Simulation summary

DFT-PBE gives indium bismuthide (100) [P4/nmm] (9.9 Å thick) a vacuum work function of 3.96 eV. DFT-PBEsol predicts that CuAl3 [C2/m] has an a of 8.981 Å, a lattice parameter b of 2.800 Å, a lattice parameter c of 4.781 Å and a conventional unit-cell parameter β of 101.3 deg. MACE-MPA-0 (machine-learned potential) predicts that Ba2SrZrSn2O9 [P3m1] has a cell volume per atom of 14.7 Å³/atom. DFT (LDA) predicts that PtCu2 (100) [I4/mmm] (6.9 Å thick) (remark: doubtful: it includes the strain energy of another functional's geometry) has a surface energy of 2.30 J/m2. DFT-PBEsol gives a Sb(Ir) center in RuIrO4 [Cmmm] (1 out of 4) a density of states N(E) averaged over approximately EF ± 0.4 eV of 0.490 states/eV per atom. DFT (LDA) predicts that InAl4P3As2 (100) [Imm2] (4.0 Å thick) has an electron affinity (EA) of 3.91 eV. PBE+D3(BJ) gives the (100) facet of low cristobalite (silicon dioxide) (12.6 Å thick) (remark: doubtful: it includes the strain energy of another functional's geometry) a surface energy of 2.07 J/m2. In experiments on SiO2 (amorphous), the mean surface energy is 0.26 J/m² (296 K, total surface energy (enthalpy), heat of solution). DFT-PBEsol gives LaFe2AsN (100) [Cmcm] (3.8 Å thick) (remark: doubtful) a surface energy of 1.59 J/m2. DFT-PBEsol predicts that Hf6CN3 [Pm] has a density of states N(E) averaged over approximately EF ± 0.4 eV of 0.458 states/eV per atom. DFT (LDA) predicts that TiSnSe4 [P2/m] (remark: without LO-TO splitting) has a highest-frequency Γ mode without LO–TO splitting of 271 cm-1. DFT-r2SCAN predicts that a Sb(Sn) center (site 1 of 2) in MgZnSn4O10 [Amm2] (1 out of 12) (remark: doubtful: it includes the strain energy of another functional's geometry) has a substitution energy E_sub of 1.83 eV. RPBE gives an Al(Si) center (site 2 of 5) in Ge7Si5 [P3m1] (1 out of 15) (remark: doubtful: it includes the strain energy of another functional's geometry) a substitution energy E_sub of 0.21 eV.